Ce:HfO2 (monoclinic P21/c, 12.5% cation substitution, dopants clustered on adjacent sites), relaxed lattice, Hf28Ce4O64 simulation cell / DFT-PBEsol / shortest cell edge in the pseudocubic setting 5.160 Å / median of the three pseudocubic lattice parameters 5.215 Å / max(apc, bpc, cpc) 5.324 Å
alpha-quartz SiO2, Ga-N pair (Ga(Si)–N(O)), charge -1, spin 1/2, about C1 symmetry, nucleus: Si with 3 O at 1.62 to 1.63 Å and 1 N at 1.69 Å, 1.69 Å from the atom with the most spin / DFT-HSE06 (remark: the isotropic part lacks core polarization) / ²⁹Si a_iso 43.4 MHz / axial component b of the ²⁹Si hyperfine tensor (A∥ = a + 2b) 1.44 MHz
BAs (F-43m, no. 216), three-layer (111) twin lamella, for the pair of bounding faces / LDA on r2SCAN geometries (remark: not checked against measurements) / fault energy per unit area -0.7 mJ/m²
CaNi2As2 (calcium nickel arsenide) (I4/mmm, no. 139), r2SCAN-relaxed structure / r2SCAN + Boltzmann transport with a constant relaxation time (remark: this method missed its lab check on Hall coefficients for a constant mean free path) / ordinary Hall effect (OHE) coefficient in a weak a-axis magnetic field at 295 K (negative for electrons) 1.45 ×10⁻¹⁰ m³/C / low-field ordinary RH (295 K, H ∥ c) -0.510 ×10⁻¹⁰ m³/C / orientationally averaged weak-field ordinary Hall coefficient at 295 K 0.797 ×10⁻¹⁰ m³/C
B-Ta2O5, P incorporated on the Ta sublattice / r2SCAN with HSE06 band edges (remark: the host's gap is unsure; the carriers probably lie mostly on the host's atoms) / (0/2-) CTL above the VBM 4.18 eV / (0/2-) CTL below the CBM 0.56 eV
bare p(2×2) buckled-dimer (100) surface of silicon modified by adding 5.1 hydrogen atoms per square nanometer, recoil ejection of SiH from the surface, center-of-mass impulse on SiH along the outward normal, with its Si atom 1.39 Å below the highest atom and 3 Si-Si bonds to the substrate, cell area 1.18 nm², T = 0 K / DFT-r2SCAN (remark: this method missed its lab check on differences between elements' cohesive energies) / frozen-fragment dissociation energy for loss of neutral SiH 6.97 eV
the gas-phase dissociation GaH3(C2H4)⁻ → GaH2(C2H4) + H⁻ / ωB97M-V//ωB97X-D3(BJ) (remark: not checked against measurements) / dissociation energy at 0 K 2.71 eV
clean (100)-oriented tungsten surface, one impact of a neutral 8 eV He atom, normally incident, aimed 1.19 Å from a top-layer W atom and 1.11 Å from one 1.5 Å deep, substrate temperature 0 K, depths relative to the highest substrate atom, negative above it / r2SCAN molecular dynamics (remark: one trajectory, not a mean) / total kinetic energy of the slab atoms after 24 fs 0.17 eV / total kinetic energy of the slab atoms after 33.9 fs 0.33 eV / total kinetic energy of the slab atoms after 46.2 fs 0.36 eV / total kinetic energy of the slab atoms after 56.7 fs 0.27 eV / total kinetic energy of the slab atoms after 63.5 fs 0.21 eV / total kinetic energy of the slab atoms after 108.7 fs 0.15 eV
an isolated pair of neutral Zn and Au atoms, lowest electronic state found, head-on collision, by centre-of-mass energy / scalar-relativistic r2SCAN (remark: not checked against measurements) / r_min(E = 1 eV) 1.894 Å / r_min(E = 3 eV) 1.793 Å / r_min(E = 10 eV) 1.610 Å / r_min(E = 30 eV) 1.396 Å / r_min(E = 100 eV) 1.137 Å / r_min(E = 300 eV) 0.898 Å
fluorinated α-Al2O3(0001), with 15.3 F per nm², reaction Al* + 3 F* + HCl(g) → Al vacancy + AlF2Cl(g) + HF(g) at a top Al atom (originally bonded to 3 O and 3 F), 1.37 nm² cell / r2SCAN+rVV10 (remark: this method missed its lab check on which materials etch) / ΔE_rxn per atom removed (overall reaction) 5.07 eV
β-phase Si3N4(0001) with surface group densities of 6.0 nm⁻² (NH2) and 6.0 nm⁻² (NH), reaction Hf-N-H* + AlMe3 → Hf-N-AlMe2* + CH4 (next cycle's ligand exchange; following N-H* + HfCl4 → N-HfCl3* + HCl and then N-HfCl3* + NH3 → N-HfCl2(NH2)* + HCl and then N-HfCl2(NH2)* + NH3 → N-HfCl(NH2)2* + HCl and then N-HfCl(NH2)2* + NH3 → N-Hf(NH2)3* + HCl; the grafted Hf is bonded to one N and two NH2 of the surface), 1.50 nm² surface cell / r2SCAN+rVV10 / d_Al-N (new bond, final state) 1.86 Å
AlH2(Me-amd) adsorbed on the Al/Sc-terminated (111) surface of Al3Sc, Me-amd: N,N'-dimethylacetamidinate / detailed balance with unit sticking on r2SCAN+rVV10//rev-vdW-DF2 (remark: the same calculation in rev-vdW-DF2 missed its lab check on binding energies; some starts fell apart, so it may be short-lived) / log10 k_des (s⁻¹) at 200 °C 4.5 / log10 k_des (s⁻¹) at 300 °C 7.4 / log10 k_des (s⁻¹) at 400 °C 9.4